formula & symmetry & system & functional & remark & result \\
\hline
orthorhombic Rh$_5$Ga$_2$As & Pbam, no. 55 & after r2SCAN structural relaxation, unit cell with c < a < b & DFT-HSE06 & - & product ρλ of resistivity and mean free path (constant mean free path, along a) 19.6 ×10⁻¹⁶ Ω m²; product ρλ of resistivity and mean free path (constant mean free path, along b) 23.9 ×10⁻¹⁶ Ω m²; product ρλ of resistivity and mean free path (constant mean free path, along c) 15.0 ×10⁻¹⁶ Ω m²; product ρλ of resistivity and mean free path (constant mean free path, from the conductivity's mean over directions) 18.8 ×10⁻¹⁶ Ω m² \\
Chevrel-phase TlMo$_6$S$_8$ & - & geometry optimized at the r²SCAN level & LAK & - & product ρλ of resistivity and mean free path (constant mean free path, along a) 39.7 ×10⁻¹⁶ Ω m²; product ρλ of resistivity and mean free path (constant mean free path, along c) 39.9 ×10⁻¹⁶ Ω m²; product ρλ of resistivity and mean free path (constant mean free path, from the conductivity's mean over directions) 39.8 ×10⁻¹⁶ Ω m² \\
cubic Ca$_4$Rh$_3$H$_{12}$ & Im$\bar{3}$m, no. 229 & geometry optimized at the r²SCAN level & DFT-HSE06 & - & product ρλ of resistivity and mean free path (constant mean free path) 20.9 ×10⁻¹⁶ Ω m² \\
hexagonal LuIrSn & P$\bar{6}$2m, no. 189 & geometry optimized at the r²SCAN level & DFT-r2SCAN & - & product ρλ of resistivity and mean free path (constant mean free path, along a) 26.1 ×10⁻¹⁶ Ω m²; product ρλ of resistivity and mean free path (constant mean free path, along c) 10.2 ×10⁻¹⁶ Ω m²; product ρλ of resistivity and mean free path (constant mean free path, from the conductivity's mean over directions) 17.2 ×10⁻¹⁶ Ω m² \\
Ni3CdN & Pm-3m & r2SCAN structure & DFT-PBEsol & - & product ρλ of resistivity and mean free path (constant mean free path) 13.8 ×10⁻¹⁶ Ω m² \\
rhombohedral PtTe & R$\bar{3}$m, no. 166 & geometry optimized at the r²SCAN level & DFT-PBEsol & without dispersion, so weakly bound layers or chains may lie too far apart & product ρλ of resistivity and mean free path (constant mean free path, along a) 10.3 ×10⁻¹⁶ Ω m²; product ρλ of resistivity and mean free path (constant mean free path, along c) 18.2 ×10⁻¹⁶ Ω m²; product ρλ of resistivity and mean free path (constant mean free path, from the conductivity's mean over directions) 12.1 ×10⁻¹⁶ Ω m² \\
antiperovskite Sc$_3$TlC & - & geometry optimized at the r²SCAN level & DFT-r2SCAN & its Fermi surface is small, so slight doping could change this greatly & product ρλ of resistivity and mean free path (constant mean free path) 387 ×10⁻¹⁶ Ω m² \\
hexagonal LuRu$_3$B$_2$ & P6/mmm, no. 191 & geometry optimized at the r²SCAN level & r²SCAN + SOC & - & product ρλ of resistivity and mean free path (constant mean free path, along a) 13.9 ×10⁻¹⁶ Ω m²; product ρλ of resistivity and mean free path (constant mean free path, along c) 8.62 ×10⁻¹⁶ Ω m²; product ρλ of resistivity and mean free path (constant mean free path, from the conductivity's mean over directions) 11.5 ×10⁻¹⁶ Ω m² \\
tetragonal La$_2$Ni$_2$In & P4/mbm, no. 127 & geometry optimized at the r²SCAN level & DFT-r2SCAN & - & product ρλ of resistivity and mean free path (constant mean free path, along a) 17.4 ×10⁻¹⁶ Ω m²; product ρλ of resistivity and mean free path (constant mean free path, along c) 13.2 ×10⁻¹⁶ Ω m²; product ρλ of resistivity and mean free path (constant mean free path, from the conductivity's mean over directions) 15.8 ×10⁻¹⁶ Ω m² \\
hexagonal ScZn$_2$ & P6$_3$/mmc, no. 194 & geometry optimized at the r²SCAN level & DFT-HSE06 & - & product ρλ of resistivity and mean free path (constant mean free path, along a) 15.3 ×10⁻¹⁶ Ω m²; product ρλ of resistivity and mean free path (constant mean free path, along c) 20.5 ×10⁻¹⁶ Ω m²; product ρλ of resistivity and mean free path (constant mean free path, from the conductivity's mean over directions) 16.7 ×10⁻¹⁶ Ω m² \\
B2 MgAg & Pm-3m & - & DFT-PBEsol & not checked against measurements & product ρλ of resistivity and mean free path (constant mean free path) 9.08 ×10⁻¹⁶ Ω m² \\
Heusler Ni$_2$HfAl & - & - & r²SCAN + SOC & not checked against measurements & product ρλ of resistivity and mean free path (constant mean free path) 9.86 ×10⁻¹⁶ Ω m² \\
orthorhombic La$_2$Zn$_5$Sn & Cmcm, no. 63 & r2SCAN cell and atomic positions, with b > c > a & LAK & - & product ρλ of resistivity and mean free path (constant mean free path, along a) 18.5 ×10⁻¹⁶ Ω m²; product ρλ of resistivity and mean free path (constant mean free path, along b) 50.6 ×10⁻¹⁶ Ω m²; product ρλ of resistivity and mean free path (constant mean free path, along c) 29.1 ×10⁻¹⁶ Ω m²; product ρλ of resistivity and mean free path (constant mean free path, from the conductivity's mean over directions) 27.7 ×10⁻¹⁶ Ω m² \\
L10 PdCd & - & - & TASK & not checked against measurements & product ρλ of resistivity and mean free path (constant mean free path, along a) 14.1 ×10⁻¹⁶ Ω m²; product ρλ of resistivity and mean free path (constant mean free path, along c) 8.62 ×10⁻¹⁶ Ω m²; product ρλ of resistivity and mean free path (constant mean free path, averaged over directions) 11.6 ×10⁻¹⁶ Ω m² \\
tetragonal Hf$_3$Te$_2$ & I4/mmm, no. 139 & geometry optimized at the r²SCAN level & DFT-HSE06 & without dispersion, so weakly bound layers or chains may lie too far apart & product ρλ of resistivity and mean free path (constant mean free path, along a) 19.6 ×10⁻¹⁶ Ω m²; product ρλ of resistivity and mean free path (constant mean free path, along c) 259 ×10⁻¹⁶ Ω m²; product ρλ of resistivity and mean free path (constant mean free path, from the conductivity's mean over directions) 28.4 ×10⁻¹⁶ Ω m² \\
cubic Mo$_3$Sb$_7$ (molybdenum antimonide) & Im$\bar{3}$m, no. 229 & geometry optimized at the r²SCAN level & DFT-HSE06 & - & product ρλ of resistivity and mean free path (constant mean free path) 23.9 ×10⁻¹⁶ Ω m² \\
trigonal Pt$_2$In$_3$ & P$\bar{3}$m1, no. 164 & geometry optimized at the r²SCAN level & DFT-PBEsol & - & product ρλ of resistivity and mean free path (constant mean free path, along a) 15.5 ×10⁻¹⁶ Ω m²; product ρλ of resistivity and mean free path (constant mean free path, along c) 27.5 ×10⁻¹⁶ Ω m²; product ρλ of resistivity and mean free path (constant mean free path, from the conductivity's mean over directions) 18.1 ×10⁻¹⁶ Ω m² \\
tetragonal La$_3$Ta$_2$N$_6$ & I4/mmm, no. 139 & geometry optimized at the r²SCAN level & LAK & - & product ρλ of resistivity and mean free path (constant mean free path, along a) 26.7 ×10⁻¹⁶ Ω m²; product ρλ of resistivity and mean free path (constant mean free path, along c) 773 ×10⁻¹⁶ Ω m²; product ρλ of resistivity and mean free path (constant mean free path, from the conductivity's mean over directions) 39.4 ×10⁻¹⁶ Ω m² \\
α-PdBi$_2$ & C2/m, no. 12 & crystal structure from r²SCAN, cell edges b, c, a in order of increasing length & DFT-HSE06 & - & product ρλ of resistivity and mean free path (constant mean free path, from the conductivity's mean over directions) 17.4 ×10⁻¹⁶ Ω m² \\
rock-salt ScSe & Fm-3m & r2SCAN structure & LAK & the lattice has imaginary phonons at 295 K in one or more functionals & product ρλ of resistivity and mean free path (constant mean free path) 9.59 ×10⁻¹⁶ Ω m² \\
hexagonal CaNi$_2$Si & P6$_3$/mmc, no. 194 & geometry optimized at the r²SCAN level & DFT-r2SCAN & - & product ρλ of resistivity and mean free path (constant mean free path, along a) 7.34 ×10⁻¹⁶ Ω m²; product ρλ of resistivity and mean free path (constant mean free path, along c) 35.6 ×10⁻¹⁶ Ω m²; product ρλ of resistivity and mean free path (constant mean free path, from the conductivity's mean over directions) 9.98 ×10⁻¹⁶ Ω m² \\
tetragonal CaNi$_2$Ge$_2$ & I4/mmm, no. 139 & - & DFT-PBEsol & not checked against measurements & product ρλ of resistivity and mean free path (constant mean free path, along a) 9.00 ×10⁻¹⁶ Ω m²; product ρλ of resistivity and mean free path (constant mean free path, along c) 11.2 ×10⁻¹⁶ Ω m²; product ρλ of resistivity and mean free path (constant mean free path, averaged over directions) 9.63 ×10⁻¹⁶ Ω m² \\
hexagonal vanadium disilicide & - & - & r²SCAN + SOC & not checked against measurements & product ρλ of resistivity and mean free path (constant mean free path, along a) 18.1 ×10⁻¹⁶ Ω m²; product ρλ of resistivity and mean free path (constant mean free path, along c) 16.5 ×10⁻¹⁶ Ω m²; product ρλ of resistivity and mean free path (constant mean free path, averaged over directions) 17.5 ×10⁻¹⁶ Ω m² \\
LaIr4B4 & P42/n & r2SCAN structure & DFT-HSE06 & - & product ρλ of resistivity and mean free path (constant mean free path, along a) 73.3 ×10⁻¹⁶ Ω m²; product ρλ of resistivity and mean free path (constant mean free path, along c) 15.3 ×10⁻¹⁶ Ω m²; product ρλ of resistivity and mean free path (constant mean free path, from the conductivity's mean over directions) 32.4 ×10⁻¹⁶ Ω m² \\
orthorhombic TaIr & Pmma, no. 51 & crystal structure from r²SCAN, cell edges b, c, a in order of increasing length & r²SCAN + SOC & - & product ρλ of resistivity and mean free path (constant mean free path, along a) 14.8 ×10⁻¹⁶ Ω m²; product ρλ of resistivity and mean free path (constant mean free path, along b) 6.45 ×10⁻¹⁶ Ω m²; product ρλ of resistivity and mean free path (constant mean free path, along c) 10.6 ×10⁻¹⁶ Ω m²; product ρλ of resistivity and mean free path (constant mean free path, from the conductivity's mean over directions) 9.45 ×10⁻¹⁶ Ω m² \\
cubic SrBi$_3$ & Pm$\bar{3}$m, no. 221 & geometry optimized at the r²SCAN level & r²SCAN + SOC & without dispersion, so weakly bound layers or chains may lie too far apart & product ρλ of resistivity and mean free path (constant mean free path) 16.2 ×10⁻¹⁶ Ω m² \\
La3Sn7 & Cmmm & r2SCAN structure, axes a < c < b & LAK & - & product ρλ of resistivity and mean free path (constant mean free path, along a) 19.9 ×10⁻¹⁶ Ω m²; product ρλ of resistivity and mean free path (constant mean free path, along b) 30.7 ×10⁻¹⁶ Ω m²; product ρλ of resistivity and mean free path (constant mean free path, along c) 23.1 ×10⁻¹⁶ Ω m²; product ρλ of resistivity and mean free path (constant mean free path, from the conductivity's mean over directions) 23.8 ×10⁻¹⁶ Ω m² \\
B11 TiAu & P4/nmm, no. 129 & geometry optimized at the r²SCAN level & DFT-PBEsol & - & product ρλ of resistivity and mean free path (constant mean free path, along a) 11.4 ×10⁻¹⁶ Ω m²; product ρλ of resistivity and mean free path (constant mean free path, along c) 26.4 ×10⁻¹⁶ Ω m²; product ρλ of resistivity and mean free path (constant mean free path, from the conductivity's mean over directions) 14.0 ×10⁻¹⁶ Ω m² \\
MoPt2-type WPt$_2$ & - & r2SCAN-optimized geometry with lattice parameters a < b < c & DFT-HSE06 & - & product ρλ of resistivity and mean free path (constant mean free path, along a) 5.37 ×10⁻¹⁶ Ω m²; product ρλ of resistivity and mean free path (constant mean free path, along b) 10.7 ×10⁻¹⁶ Ω m²; product ρλ of resistivity and mean free path (constant mean free path, along c) 24.4 ×10⁻¹⁶ Ω m²; product ρλ of resistivity and mean free path (constant mean free path, from the conductivity's mean over directions) 9.36 ×10⁻¹⁶ Ω m² \\
NiZnSb & F-43m & r2SCAN structure & DFT-PBEsol & - & product ρλ of resistivity and mean free path (constant mean free path) 9.88 ×10⁻¹⁶ Ω m² \\
orthorhombic Sr$_2$PbGe$_2$ & Cmmm, no. 65 & r2SCAN cell and atomic positions, with b > c > a & DFT-HSE06 & - & product ρλ of resistivity and mean free path (constant mean free path, along a) 20.4 ×10⁻¹⁶ Ω m²; product ρλ of resistivity and mean free path (constant mean free path, along b) 28.8 ×10⁻¹⁶ Ω m²; product ρλ of resistivity and mean free path (constant mean free path, along c) 23.0 ×10⁻¹⁶ Ω m²; product ρλ of resistivity and mean free path (constant mean free path, from the conductivity's mean over directions) 23.6 ×10⁻¹⁶ Ω m² \\
tetragonal MgHg$_2$ & I4/mmm, no. 139 & geometry optimized at the r²SCAN level & LAK & - & product ρλ of resistivity and mean free path (constant mean free path, along a) 12.1 ×10⁻¹⁶ Ω m²; product ρλ of resistivity and mean free path (constant mean free path, along c) 16.7 ×10⁻¹⁶ Ω m²; product ρλ of resistivity and mean free path (constant mean free path, from the conductivity's mean over directions) 13.3 ×10⁻¹⁶ Ω m² \\